When Na2LiTlCl6 (R3) is calculated with DD-r2SCANH, the calculated energy separation between the highest filled and lowest empty states is 5.587 eV.